Calculated properties

compound, space group, system, method, remark, result, observed
GaB2P3, #156, -, HISS, -, calculated smallest direct gap 2.488 eV, -
Li7TaO6, #146, -1.2% isotropic strain within the (0001) plane, DFT-LDA, -, calculated smallest direct gap 4.671 eV, -
Ca4TeSF4, #12, constrained to the Ca4SeSF4 lattice, HSE, -, calculated smallest direct gap 3.213 eV, -
zinc diarsenide, #98, constrained to the CdAs2 lattice, TASK, -, calculated smallest direct gap 1.230 eV, unstrained ZnAs2 (P21/c): band gap 0.9 eV (298 K)
strontium metavanadate, #12, +1.6% isotropic strain within the (010) plane, WC, -, calculated smallest direct gap 2.794 eV, -
Na2CdSnS4, #82, +1.12% [110]/[001] shear strain, HISS, -, calculated smallest direct gap 3.504 eV, -
Sr2PbO4-type cadmium stannate, -, "under uniaxial strain of +2.25% in the [001] direction, other dimensions fixed", GW (G0W0@HSE06), -, calculated smallest direct gap 2.077 eV, -
ordered InAs0.25Sb0.75, #115, -, HSE, -, calculated smallest direct gap 0.206 eV, -
Na2PoI6, #87, -, HSE, -, calculated smallest direct gap 2.759 eV, -
AgInSe2, R-3m, +0.75% uniaxial strain along [1-100], HSE, doubtful, calculated smallest direct gap 0.991 eV, "unstrained AgInSe2 (chalcopyrite, I-42d): band gap 1.24 eV"
Pb3GeSSe3, #8, -, optB86b-vdW, -, calculated smallest direct gap 0.600 eV, -
MgCd2BeS4, #6, -, RS-DDH, -, calculated smallest direct gap 3.470 eV, -
RbRhS2, #166, -, M11-L, -, calculated smallest direct gap 1.953 eV, -
ordered Mo0.75W0.25O3, #1, -1.5% isotropic strain within the (001) plane, HISS+SOC, -, "calculated smallest direct gap 3.606 eV; energy relative to the unstrained cell 1.315 meV/atom; mean in-plane stress, positive in tension -1.088 GPa", -
Cs2Cd2F4BrCl, I4mm, -, HSE, -, calculated smallest direct gap 4.497 eV, -
BaSrMgAs2, Cmc21, at 1 GPa, HISS+SOC, -, calculated smallest direct gap 1.897 eV, -
AgCd2InS4, #121, -, DD-r2SCANH, -, calculated smallest direct gap 2.125 eV, -
LaAlSeS, #6, +0.8% isotropic strain within the (001) plane, HISS, -, "calculated smallest direct gap 1.666 eV; energy relative to the unstrained cell 1.183 meV/atom; mean in-plane stress, positive in tension 1.006 GPa", -
yttrium orthoaluminate, #74, "under uniaxial strain of -3% in the [100] direction, other dimensions fixed", HSE, -, calculated smallest direct gap 6.019 eV, -
Cs2K2Mg4SbAs3, #107, +0.75% isotropic strain within the (001) plane, optB88-vdW, -, calculated smallest direct gap 1.041 eV, -
zirconium disulfide, #227, -, DD-r2SCANH, -, calculated smallest direct gap 1.442 eV, -
lutetium niobate, #36, -, HSE, -, calculated smallest direct gap 4.822 eV; hole mass (harmonic mean over directions) 1.882 m_e; shear modulus (Hill average) 65.51 GPa; Young's modulus (Hill average) 164.1 GPa; Poisson's ratio (Hill average) 0.253; longitudinal speed of sound in a polycrystal 5.298 km/s, -
Cu2TlGaSe4, I-42m, -, HSE, -, calculated smallest direct gap 0.291 eV, -
CsInTe2, #119, -, HSE, -, calculated smallest direct gap 1.497 eV, -
Sc2InGaN4, #8, -, HSE, -, calculated smallest direct gap 2.612 eV, -
KLa2NbO6, #12, -, Hartree-Fock, -, calculated smallest direct gap 12.97 eV, -
SrO2, C2/c, -0.75% biaxial strain in the (001) plane, mTASK, -, calculated smallest direct gap 5.229 eV, -
Li2GeSSe2, #36, -, GW (G0W0@r2SCAN), -, calculated smallest direct gap 3.713 eV, -
SrHfF6, #225, -, AM05, -, calculated smallest direct gap 7.512 eV, -
Ga2Al2BP5, #160, +1.5% isotropic strain within the (10-10) plane, HSEsol, -, calculated smallest direct gap 1.508 eV, -
Cs3RbCu2P2, #6, -, r²SCAN, -, calculated smallest direct gap 1.141 eV, -
CsRbP2F8, #5, -, PBE0, -, calculated smallest direct gap 6.863 eV, -